Computed values

Calculations on the gas-phase ion-pair formation e⁻ + GeHEt2 → GeEt2⁺ + H⁻ + e⁻ with CCSD(T)//ωB97X-D3(BJ) (remark: not checked against measurements) yield a thermodynamic threshold (T = 0 K) of 9.30 eV.

With PBE0-D3(BJ)//ωB97X-D3(BJ), we obtain for the gas-phase dissociative electron attachment e⁻ + hmds → (CH3)2SiNSi(CH3)3 + CH3⁻ (parent molecule: bis(trimethylsilyl)aminyl radical) (remark: not checked against measurements) a thermodynamic threshold (T = 0 K) of 1.76 eV.